Calculated properties

diamond cubic Si (space group Fd-3m), Au on Si's site next to B on Si's site, charge +1, C3v symmetry, atom: the defect's B, with 3 Si and 1 Au as neighbours
functional: r2SCAN
largest eigenvalue of the on-site force-constant matrix (all other atoms held fixed): 11.6 eV/Å²
on-site IFC (intermediate axis, other atoms fixed): 11.6 eV/Å²
lowest eigenvalue of the single-atom Hessian (all other atoms frozen): 7.68 eV/Å²